Calculated properties

TlGaSSe (space group P63mc), +3.6% biaxial strain in the (0001) plane, other dimensions held; r2SCAN+D3(BJ); total energy per atom referenced to zero strain 19.13 meV per atom; average in-plane stress (σxx + σyy)/2 (tensile > 0) 3.029 GPa
Sn4GeSi3 (space group R3m), +4.5% shear strain between [1-100] and [0001]; r²SCAN; total energy per atom referenced to zero strain 5.090 meV per atom; shear stress 1.352 GPa
C15 ZrCo2 (space group Fd-3m), +1.6% uniaxial strain along [001]; SevenNet-0 (machine-learned potential); total energy per atom referenced to zero strain 1.225 meV per atom; uniaxial stress (+ tensile, − compressive) 1.752 GPa
orthorhombic lanthanum tantalate, +2% uniaxial strain along [010]; r²SCAN; total energy per atom referenced to zero strain 1.988 meV per atom; uniaxial stress (+ tensile, − compressive) 2.297 GPa
barium molybdenum oxide (Ba3MoO6) (space group C2/m), +1.5% biaxial strain in the (001) plane, other dimensions held; r²SCAN; total energy per atom referenced to zero strain 4.805 meV per atom; average in-plane stress (σxx + σyy)/2 (tensile > 0) 2.933 GPa
ordered Cd0.75Zn0.25Te (space group Amm2), -3% uniaxial strain along [100]; bond-order (force field); total energy per atom referenced to zero strain 4.143 meV per atom; uniaxial stress (+ tensile, − compressive) -1.289 GPa
orthorhombic perovskite barium titanium oxide, +4.5% shear strain between [010] and [001]; rigid-ion Morse (force field) (remark: doubtful); total energy per atom referenced to zero strain 3.955 meV per atom; shear stress 2.209 GPa
Mg2SnSiN4 (space group I-42m), -4.5% uniaxial strain along [100]; r2SCAN+D3(BJ); total energy per atom referenced to zero strain 7.836 meV per atom; uniaxial stress (+ tensile, − compressive) -4.253 GPa
lithium calcium cobalt hydride (LiCaCoH6) (space group F-43m), -2% biaxial strain in the (110) plane; MACE-MPA-0 (machine-learned potential); total energy per atom referenced to zero strain 2.169 meV per atom; average in-plane stress (σxx + σyy)/2 (tensile > 0) -2.048 GPa
ordered LiTa0.5Nb0.5O3 (space group Amm2), +0.5% biaxial strain in the (001) plane; AM05; total energy per atom referenced to zero strain 0.240 meV per atom; average in-plane stress (σxx + σyy)/2 (tensile > 0) 0.664 GPa
ordered Ga0.25In0.75As (space group P-3m1), +4.5% shear strain between [1-100] and [0001]; CHGNet 0.3.0 (machine-learned potential); total energy per atom referenced to zero strain -5.800 meV per atom; shear stress -0.415 GPa
intermetallic TiTaMnNi (space group F-43m), -1% biaxial strain in the (001) plane; PET-MAD-S 1.6 (machine-learned potential); total energy per atom referenced to zero strain -0.693 meV per atom; average in-plane stress (σxx + σyy)/2 (tensile > 0) 0.874 GPa
SrCu2Te2 (space group I4/mmm), +1.2% uniaxial strain along [100]; rev-vdW-DF2; total energy per atom referenced to zero strain 0.958 meV per atom; uniaxial stress (+ tensile, − compressive) 1.029 GPa
silicon carbide (space group P-6m2), +1% uniaxial strain along [11-20], other dimensions held; r2SCAN+rVV10; total energy per atom referenced to zero strain 2.329 meV per atom; uniaxial stress (+ tensile, − compressive) 5.327 GPa
ordered Ga0.75Al0.25P0.25As0.75 (space group P3m1), -1% biaxial strain in the (0001) plane; r2SCAN+D4; total energy per atom referenced to zero strain 2.618 meV per atom; average in-plane stress (σxx + σyy)/2 (tensile > 0) -1.953 GPa
LiRhF4 (space group Cmmm), +2.4% uniaxial strain along [010]; GGA-PBEsol; total energy per atom referenced to zero strain 0.570 meV per atom; uniaxial stress (+ tensile, − compressive) 0.625 GPa